DFT results

Bi2MoO6 (100)/zinc selenide (110) by r²SCAN+rVV10 => work of separation W_sep 0.623 J/m^2, smallest cross-interface atomic separation 1.98 Å, interfacial dipole energy -0.297 eV
XeF3 (10-1)/cubic cadmium sulfide (111)A by r²SCAN+rVV10 => work of separation W_sep 1.11 J/m^2, smallest cross-interface atomic separation 1.61 Å, interfacial dipole energy 1.63 eV
N-ended molybdenum mononitride (11−20)–titanium nitride (001) interface by r²SCAN+rVV10 => work of separation W_sep 1.54 J/m^2, min(W_sep, 2γ_metal) 1.54 J/m^2, interfacial separation 2.24 Å
PrSF (001)/RbHoS2 (10-11) by r²SCAN+rVV10 => work of separation W_sep 0.359 J/m^2, smallest cross-interface atomic separation 2.89 Å, interfacial dipole energy 2.02 eV
tetragonal molybdenum dioxide (100)/BaAg5 (11-21) by r²SCAN+rVV10 => work of separation W_sep 1.15 J/m^2, smallest cross-interface atomic separation 2.37 Å, ΔΦ (film relative to the substrate) 2.97 eV
rhenium (10-10)/silver iodide (111)A, coincidence cell 3 by r²SCAN+rVV10 (remark: this method failed a lab check: work of separation) => work of separation W_sep 1.54 J/m^2
silver (111)/MgMoN2 (0001) by r²SCAN+rVV10 (remark: this method failed a lab check: work of separation) => work of separation W_sep 1.75 J/m^2
silver tetrafluoroaurate (110)/copper gallium diselenide (110) by r²SCAN+rVV10 => work of separation W_sep 0.732 J/m^2, smallest cross-interface atomic separation 1.96 Å, interfacial dipole energy 0.158 eV
copper diselenide (010)/calcium oxide (100) by r²SCAN+rVV10 (remark: this method failed a lab check: work of separation) => work of separation W_sep 0.412 J/m^2
strontium titanate (110)/thallium iodide (001) by r²SCAN+rVV10 => work of separation W_sep 0.545 J/m^2, smallest cross-interface atomic separation 2.45 Å, interfacial dipole energy 0.0307 eV
zirconium (0001)/palladium diantimonide (100) by r²SCAN+rVV10 => work of separation W_sep 2.76 J/m^2, smallest cross-interface atomic separation 2.79 Å, ΔΦ (film relative to the substrate) -0.263 eV
RbTmS2 (0001)/silver gallium selenide (101) by r²SCAN+rVV10 => work of separation W_sep 0.225 J/m^2, smallest cross-interface atomic separation 3.35 Å, interfacial dipole energy -2.60 eV
Fm-3m Ag(111) on Pbcm CaNb2O4(010) by r²SCAN+rVV10 (remark: this method failed a lab check: work of separation) => work of separation W_sep 1.02 J/m^2
platinum (111)/tungsten diselenide (0001) by r²SCAN+rVV10 (remark: this method failed a lab check: work of separation) => work of separation W_sep 1.04 J/m^2
silver (100)/lanthanum yttrium oxide (100) by r²SCAN+rVV10 (remark: this method failed a lab check: work of separation) => work of separation W_sep 1.01 J/m^2
titanium nitride (100)/strontium stannate (010) by r²SCAN+rVV10 (remark: this method failed a lab check: work of separation) => work of separation W_sep 2.37 J/m^2
hafnium nitride (001)–nickel monoaluminide (110) interface by r²SCAN+rVV10 => work of separation W_sep 2.76 J/m^2, min(W_sep, 2γ_metal) 2.76 J/m^2, Young contact angle θ_Y 67.5 deg, interfacial separation 2.37 Å
P-3m1 Ta2C(01-11) on P63/mmc MnAs(10-10) by r²SCAN+rVV10 => work of separation W_sep 2.82 J/m^2, smallest cross-interface atomic separation 2.26 Å, ΔΦ (film relative to the substrate) -0.351 eV
zinc oxide (10-10)/rubidium tetrafluoroaluminate (001), coincidence cell 2 by r²SCAN+rVV10 => work of separation W_sep 0.273 J/m^2, smallest cross-interface atomic separation 2.81 Å, interfacial dipole energy 0.682 eV
TiGa3 (112)/SmRh (110) by r²SCAN+rVV10 => work of separation W_sep 2.54 J/m^2, smallest cross-interface atomic separation 2.52 Å, ΔΦ (film relative to the substrate) 0.783 eV
Nb21S8 (110)/Pd2B (101) by r²SCAN+rVV10 => work of separation W_sep 3.96 J/m^2, smallest cross-interface atomic separation 2.22 Å, ΔΦ (film relative to the substrate) -1.49 eV
tantalum (110)/magnesium pyrovanadate (001) by r²SCAN+rVV10 (remark: this method failed a lab check: work of separation) => work of separation W_sep 2.86 J/m^2
titanium (0001)/AuZn (110), coincidence cell 4 by r²SCAN+rVV10 => work of separation W_sep 3.88 J/m^2, smallest cross-interface atomic separation 2.69 Å, ΔΦ (film relative to the substrate) -0.291 eV
Im-3m Ta(110) on P3221 SiO2(01-11), fit 4 by r²SCAN+rVV10 (remark: this method failed a lab check: work of separation) => work of separation W_sep 2.09 J/m^2